Simulation summary

TaSi (space group P-6m2) was studied in r2SCAN, where its net magnetic moment μ equals 0.00 Bohr magnetons per atom.

Within r2SCAN, Mn2NiSi3 (space group P212121) is found to have a net magnetic moment μ of 0.00 Bohr magnetons per atom.

Y2TiO5 (space group P21/m) was studied in r2SCAN+rVV10, where its net magnetic moment μ equals 0.00 Bohr magnetons per atom.

Cs4MnFe3O8 (space group P-4) was studied in HSE06, where its net magnetic moment μ equals 0.06 Bohr magnetons per atom.

Co4Ga (space group R-3m) was studied in r2SCAN, where its net magnetic moment μ equals 1.40 Bohr magnetons per atom.

Within r2SCAN, TaOsIr (space group Imm2) (remark: the magnetic order is undecided) is found to have a net magnetic moment μ of 0.06 Bohr magnetons per atom.

VCu2Au (space group Pbcm) was studied in r2SCAN, where its net magnetic moment μ equals 0.00 Bohr magnetons per atom.

Within r2SCAN, SrLaCuN2 (space group I4mm) is found to have a net magnetic moment μ of 0.00 Bohr magnetons per atom.